Simulation summary

## Sr₂TiRuO₆ (P4/mmm), at 2 GPa
PBE results
mean atomic volume: 12 Å3/atom

## In₂Ga₂Sb₃P (R3m), +2% biaxial strain in the (0001) plane
PBEsol+D3(BJ) results
total DOS at the Fermi energy: 0.107 states/eV per atom